DFT results

1. zinc-blende GaAs (F-43m), interstitial Mg, charge +2, no free-carrier scattering, 1e20 defects/cm³: r2SCAN + T-matrix and Boltzmann transport (remark: this method missed its lab check on dopants that give free carriers; the defect's scattering is probably a little low) phonon heat conductivity at a temperature of 200 K 43.9 W/m·K, phonon heat conductivity at a temperature of 400 K 23.0 W/m·K, phonon heat conductivity at a temperature of 600 K 15.6 W/m·K
2. α-Ge, substitutional O, q = -2, O relaxed off-site to a vacancy–interstitial-like geometry, no electron–phonon scattering, defect density 1e20 cm⁻³: r2SCAN + T-matrix and Boltzmann transport (remark: this method missed its lab check on dopants that give free carriers; rough, as its electronic state depends on the k-points; rough, as an atom is too loosely held to be harmonic; sensitive to a small gap between the defect's levels) phonon heat conductivity at a temperature of 200 K 29.9 W/m·K, phonon heat conductivity at a temperature of 400 K 19.1 W/m·K, phonon heat conductivity at a temperature of 600 K 14.4 W/m·K
3. zinc-blende BN, Al-for-B substitution, neutral defects at 1e20 cm⁻³: HSE06 (partly with r2SCAN force constants) + T-matrix and Boltzmann transport (remark: the same calculation in r2SCAN missed its lab check) phonon heat conductivity at a temperature of 200 K 943 W/m·K, phonon heat conductivity at a temperature of 400 K 378 W/m·K, phonon heat conductivity at a temperature of 600 K 301 W/m·K
4. β-N4Si3, Zr-for-Si substitution, defect charge q = 0, n_def = 1 × 10^20 cm^-3, orientation-averaged: r2SCAN + T-matrix and Boltzmann transport (remark: this method missed its lab check; may not be converged in the phonon mesh; this method makes the pure crystal's conductivity far too high) phonon heat conductivity at a temperature of 200 K 91.3 W/m·K, phonon heat conductivity at a temperature of 400 K 55.3 W/m·K, phonon heat conductivity at a temperature of 600 K 41.1 W/m·K